Calculated properties

## PbCdO3 [Pnma]
HSE06 results
theoretical energy band gap: 0.8 eV

## C10H12Nd2O14 [P-1, triclinic]
HSE06 results
remark: 4f levels left out
theoretical energy band gap: 5.5 eV

## KMgPO4·6H2O [Pmn21]
HSE06 results
theoretical energy band gap: 6.6 eV

## Rb4MgPu3O12 [Im-3m, cubic]
HSE06 results
theoretical energy band gap: 2.0 eV

## K4Pu3ZrO12 [Im-3m]
HSE06 results
theoretical energy band gap: 2.4 eV

## Cs3Y2USe6 [C2/m, monoclinic]
HSE06 results
theoretical energy band gap: 1.2 eV

## C3Se2Cl4 [P2_1/m, monoclinic]
r2SCAN+rVV10 results
theoretical energy band gap: 1.9 eV

## NaMgInCl6 [P-31c]
r2SCAN+rVV10 results
theoretical energy band gap: 4.4 eV

## CsHoHgTe3 [Cmcm, orthorhombic]
HSE06 results
remark: 4f levels left out
theoretical energy band gap: 1.7 eV

## CsAuF3 [C2/m, monoclinic]
HSE06 results
theoretical energy band gap: 2.1 eV

## Ba7TiN6 [Pbcn]
HSE06 results
theoretical energy band gap: 2.1 eV

## Cs3Bi7Se12 [Cm]
HSE06 results
theoretical energy band gap: 1.1 eV

## PdAl5 [I4/mcm, tetragonal]
r²SCAN results
theoretical energy band gap: 0.0 eV

## MgAgAs-type HoPdSb
HSE06 results
remark: 4f levels left out
theoretical energy band gap: 0.4 eV

## Cs2AgCeBr6 [Fm-3m, cubic]
r2SCAN+U results
theoretical energy band gap: 2.1 eV

## RbMg(CO3)F [P-62m]
HSE06 results
theoretical energy band gap: 6.8 eV

## Tl3MgHg2F9 [P-3m1]
HSE06 results
theoretical energy band gap: 4.7 eV

## Cu4FeSe4 [I-42m, tetragonal]
HSE06 results
theoretical energy band gap: 0.0 eV

## SrCa8Bi6 [R-3, rhombohedral]
HSE06 results
theoretical energy band gap: 1.2 eV

## SrScBi3 [Pbcm]
r2SCAN+rVV10 results
theoretical energy band gap: 0.0 eV

## Tl3USn2Se6 [C2/m, monoclinic]
HSE06 results
theoretical energy band gap: 1.4 eV

## Cs2CuNbS4 [Fddd, orthorhombic]
HSE06 results
theoretical energy band gap: 3.0 eV

## RbLi2Be2H7 [Pnma, orthorhombic]
HSE06 results
theoretical energy band gap: 5.4 eV

## Sr4PdGa [C2/c, monoclinic]
r²SCAN results
theoretical energy band gap: 0.0 eV